Crystal	Symmetry	System	Functional	Result
TiWPtAl3	Amm2, No. 38	-1% [010] uniaxial strain	r2SCAN	density of states within about 0.2 eV of the Fermi level 0.294 states/eV per atom; energy relative to the unstrained cell 0.615 meV/atom; uniaxial stress, positive in tension -1.439 GPa
Cu4PtAl5	P4/mmm, No. 123	in the Ir4PtAl5 lattice	rSCAN	density of states within about 0.2 eV of the Fermi level 0.270 states/eV per atom
Pt2Cu2Al	I4/mmm, No. 139	-	PBEsol	density of states within about 0.2 eV of the Fermi level 0.218 states/eV per atom; shear modulus (Hill average) 67.98 GPa; Young's modulus (Hill average) 183.4 GPa; elastic constant C11 316.5 GPa; elastic constant C12 128.0 GPa; elastic constant C13 186.8 GPa
Nb2W2RuC5	P3m1, No. 156	-	r2SCAN	density of states within about 0.2 eV of the Fermi level 0.340 states/eV per atom